Simulation summary

Within GGA-PBEsol, Cs2MoOF5 (I4mm, No. 107) is found to have an elastic constant C44 of 5.27 GPa, a highest spin moment of any atom of 0.505 μB, a VRH Poisson's ratio of 0.333, a polycrystalline longitudinal sound velocity of 2.292 km/s, a transverse acoustic velocity vT in polycrystalline form of 1.148 km/s and a Debye temperature (elastic) of 139.3 K. Within HSE, hafnium indium nitride (Hf3InN) (Pm-3m, No. 221) is found to have a formation energy per atom of -0.73 eV per atom.